compound, space group, method, formation energy [eV per atom]
Ir2Cu2S5O, P1, DFT (r2SCAN), -0.37
rhombohedral SrIrNiZn, R3m, SevenNet-0 (machine-learned potential), -0.22